Simulation summary

## one Sb adatom at the A step of Au(111), the step with a square microfacet
r²SCAN+rVV10 results
step-foot site energy referenced to the terrace: -0.812 eV

## a single Ag adatom at a close-packed step of Pt(100)
PBEsol results
step-foot site energy referenced to the terrace: -0.174 eV